Simulation summary

Within r2SCAN, from the Fermi surface, Pd2NbAl [Fm-3m] is found to have a ⟨ω_p⟩ of 4.11 eV.
intermetallic HfSn2 [P6/mmm] was studied in r2SCAN+rVV10, from the Fermi surface, where its ⟨ω_p⟩ equals 6.54 eV.
Within r2SCAN, from the Fermi surface, scandium digermanide [Cmcm] is found to have a ⟨ω_p⟩ of 5.54 eV.
Zr4Co2N [Fd-3m] was studied in r2SCAN, from the Fermi surface, where its ⟨ω_p⟩ equals 1.04 eV.
intermetallic Ti2TaCo [Fm-3m] was studied in r2SCAN+rVV10, from the Fermi surface, where its ⟨ω_p⟩ equals 4.75 eV.
Mn5Si3-type Y5Si3 was studied in r2SCAN, from the Fermi surface, where its ⟨ω_p⟩ equals 1.65 eV.
ScHfSi2 [Amm2] was studied in r2SCAN, from the Fermi surface, where its ⟨ω_p⟩ equals 3.52 eV.
LiRu2Si [Fm-3m] was studied in r2SCAN, from the Fermi surface, where its ⟨ω_p⟩ equals 8.69 eV.
Nb3B2 (niobium boride) [P-3m1] was studied in r2SCAN+rVV10, from the Fermi surface, where its ⟨ω_p⟩ equals 3.94 eV.
Within r2SCAN, from the Fermi surface, dinickel germanide [P6_3/mmc] is found to have a ⟨ω_p⟩ of 5.26 eV.
Within r2SCAN, from the Fermi surface, intermetallic Sr4RuPd [C2/c] is found to have a ⟨ω_p⟩ of 2.13 eV.
Within r2SCAN, from the Fermi surface, ZrTi3C4 (zirconium titanium carbide) [Cmmm] is found to have a ⟨ω_p⟩ of 3.53 eV.